Calculated properties

With HSE06-D3(BJ)//r2SCAN+rVV10, we obtain for the reaction O-H* + SiCl4 → O-SiCl3* + HCl (first ligand exchange) on OH/H-terminated Si(100)-(2×1) (one of each per dimer, all OH on the same side of the dimer row) (calculated in a cell of 1.18 square nanometers) (remark: its k-points omit Γ, so the gap may be too wide) a post-reaction slab LUMO (vs. vacuum, any volatile product removed) of -3.45 eV. Calculations on the etch step (*Ge)3GeCl + H2O(g) + H2O(g) → (*Ge)3Ge(OH) + HCl(g) + H2O(g) (H2O replacing Cl, with a second H2O as the proton's relay) on Cl-Ge(111) surface with each top Ge atom singly terminated (computational cell spanning 1.25 nm² in the surface plane) with HSE06-D3(BJ)//r2SCAN+rVV10 (remark: its k-points omit Γ, so the gap may be too wide) yield an E_LUMO of the reacted slab (E_vac = 0, any gas product removed) of -4.75 eV. With HSE06-D3(BJ)//r2SCAN+rVV10, we obtain for the etch step (*O)3TiF + HF(g) + H2O(g) → (*O)2TiF2···*OH + H2O(g) (HF adding across the Ti-O back bond, with H2O as the proton's relay; Ti in place of the reacting Si atom) on single-silanol-terminated (101) surface of α-cristobalite SiO2 with a hydroxyl density of 4.9 nm⁻² (computational cell spanning 1.63 nm² in the surface plane) an E_LUMO of the reacted slab (E_vac = 0, any gas product removed) of -3.46 eV.